When the reaction [C2H2O2]H* + RuO4 → [C2H2O2]ORuO2(OH)* at a full inhibitor layer of acetic acid (bound by AcOH → C2H3O2* + ½ H2; 7.6 per nm²) on Ru (0001), bare (1.57 nm² cell, gas at 10 Pa) is calculated with transition-state theory on r2SCAN+rVV10 (remark: not checked against measurements; each molecule is taken to wait as the bound ion; from a constrained structure, not a true saddle; the adsorbed precursor is ionized, so this holds only at about one per cell; the product can fall back, so it assumes a further step that takes 1 s; with estimated vibrations), the log10 of the net turnover frequency in s⁻¹ at 150 °C, neglecting competing reactions is -4.2, the log10 of the net turnover frequency in s⁻¹ at 250 °C, neglecting competing reactions is -2.6 and the log10 of the net turnover frequency in s⁻¹ at 350 °C, neglecting competing reactions is -3.9.
When B_Sn in rutile SnO2 is calculated with DD-RSH-CAM, the shortest B–O bond length, q = -1 is 1.40 Å and the boron displacement from the lattice site in the -1 charge state is 1.19 Å.
We ran r2SCAN+rVV10 on perovskite CaTiO3 with 4 Zr for Ti in 8 formula units (one quasi-random cell, stress-free, space group P1, pseudocubic axes a ≤ b ≤ c) (remark: not checked against measurements; the cell is polar, so this may be a frozen ferroelectric's response; includes local shifts around the defects) and found that its ionic polarization calculated from formal charges is 8.3 μC/cm².
When the aqueous equilibrium [Cu(H2O)6]²⁺ + C2H8N2 ⇌ [Cu(C2H8N2)(H2O)3]²⁺ + 3 H2O (ligand, in any protonation state: ethylenediamine) is calculated with r2SCAN-D4/SMD//B3LYP-D4 with 12 explicit outer waters (remark: the same calculation in ωB97M-V/SMD missed its lab check; the method's mean absolute error on like measurements is 1.9 log units; a structure keeps a stray imaginary mode), the log K for binding at 25 °C is 15.4.
We ran DD-r2SCAN on Br on O's site in monoclinic HfO2 (P21/c) (on the O site with 3 Hf neighbours at a mean 2.08 Å, net spin 1 μB at charge 0 and 0 μB at charge -1) (remark: such values missed their lab check) and found that its relaxation energy in charge state 0, from the equilibrium geometry of charge state -1 is 0.73 eV, its S_HR in charge state 0, from the geometry of charge state -1 is 18, its effective phonon energy at charge 0, 0/-1 configuration coordinate is 30 meV, its relaxation energy in charge state -1, from the equilibrium geometry of charge state 0 is 0.59 eV, its S_HR in charge state -1, from the geometry of charge state 0 is 14 and its effective phonon energy at charge -1, 0/-1 configuration coordinate is 28 meV.
We ran r2SCAN+rVV10 on HBr-modified α-Al2O3(0001) (7.3 molecules/nm² adsorbed on the bare surface) (1.37 nm² cell) (remark: a rebuilt layer, which a real surface needn't reach; from a provisional projection) and found that its average H–O ICOHP of added H bonded to 1 O is -9.07 eV and its mean H-O bond order (ICOBI) for added H bonded to 1 O is 0.76.
We ran r²SCAN on one additional B atom incorporated in an amorphous MoN matrix (in one cell, at the highest saddle of the easiest endless path, with nearby atoms N 1.97, Mo 2.02, Mo 2.04, Mo 2.25, Mo 2.25, Mo 2.55 Å away) (remark: a learned potential made the glass) and found that its imaginary vibrational frequency of B in the fixed host (lowest of three modes) is 209 cm⁻¹, its frozen-host B vibrational frequency ν_2 (second of three in ascending order) is 571 1/cm and its B vibrational frequency (frozen host, highest of three modes) is 846 1/cm.
We ran r²SCAN on a Zn atom (neighbours O at 1.97, 1.97, 1.99 and 2.01 Å; nearest metal Zn at 2.75 Å; 2.27 Å from the defect) at interstitial H (charge 0; as H on metal; nearest metals Zn at 1.7 Å, In at 2.0 Å, Zn at 2.3 Å, In at 2.8 Å and In at 2.9 Å) in amorphous In-Zn oxide (In:Zn = 1:2) (remark: a learned potential made the glass; the structure isn't a minimum in HSE06; the isotropic part lacks core polarization; this form is never the stable one in HSE06) and found that its Fermi contact term a_iso for ⁶⁷Zn is -10.4 MHz, its smallest-magnitude ⁶⁷Zn A-tensor principal component is -9.1 MHz, its intermediate-magnitude ⁶⁷Zn A-tensor principal component is -10.2 MHz and its zinc-67 principal hyperfine parameter A of largest magnitude is -11.9 MHz.
We ran ωB97M-V//r2SCAN+rVV10 on CO on an unpassivated Si0.5Ge0.5(100) film surface, buckled dimers, primitive (2×2) reconstruction (coverage 0.82 per nm², intact) (remark: the same calculation in r2SCAN+rVV10 missed its lab check; one random arrangement of the alloy) and found that its E_ads (negative for stable adsorption) is -0.78 eV.
When wurtzite GaN containing 41.7 at.% lutetium relative to total cations (stress-free, one quasi-random Ga28Lu20N48 cell) is calculated with r²SCAN (remark: not checked against measurements), the lattice constant a is 3.412 Å and the c-axis length is 5.304 Å.
We ran RPBE//rev-vdW-DF2 on the dissociation of adsorbed HCl into adsorbed Cl and H on Si-terminated tetragonal MoSi2(112) and found that its E_TS − E_IS, with the adsorbed reactant as initial state is 0.28 eV and its transition-state energy referenced to the vapour-phase reactant is 0.29 eV.
We ran r²SCAN on Ta at the Σ9 (221)[1-10] symmetric tilt grain boundary in fcc Cu (substituting for Cu, 2.61 solute atoms per nm²) and found that its minimum Ta-Cu internuclear distance is 2.46 Å, its net Bader charge of the Ta solute atom is 1.23 e and its increase in normal expansion over the pure, solute-free grain boundary is 0.11 Å.
We ran r2SCAN+rVV10 on a freestanding (011)-oriented Hf0.5Zr0.5O2 thin film 6 cation layers thick, cut from the ferroelectric orthorhombic Pca2_1 phase (polar axis c, Hf and Zr in alternate planes, bare) (remark: not checked against measurements) and found that its energy of the parent bulk crystal relative to the bulk monoclinic (P21/c) phase is 38.7 meV per cation.
We ran HSE06 on r2SCAN geometries on an O atom (bonded to 3 In and 1 Ga; 3.83 Å from the defect) at an O vacancy (charge +2; the missing O was bonded to 3 In and 1 Ga; nearest metals Ga at 2.2 Å, In at 2.2 Å, In at 2.3 Å, In at 2.6 Å and Ga at 3.4 Å) in InGaZnO4 with an amorphous structure (remark: such values missed their lab check; a learned potential made the glass) and found that its nuclear quadrupole coupling constant C_Q of ¹⁷O is 2.73 MHz.
We ran r2SCAN+rVV10 on Ag_5/4H-SiC(0001) with each topmost Si atom capped by one H (lowest form found, unreacted with the surface) (remark: this method missed its lab check; the flat form isn't level) and found that its binding energy per atom relative to isolated adatoms (positive = bound) is 1.20 eV, its adatom detachment energy (one atom, final state an isolated adatom) is 1.50 eV, its energy per atom relative to the bulk metal is 1.60 eV, its cohesive energy per atom of the adsorbed cluster, including its bonding to the surface, vs. free atoms (positive = bound) is 1.57 eV and its E_frag (3 + 2 atoms, fragments adsorbed) is 1.65 eV.
When gaseous GeFCl3 (name: trichlorofluorogermane) is calculated with B2GP-PLYP-D3(BJ)//ωB97X-D3(BJ), the vertical ionization energy is 12.14 eV.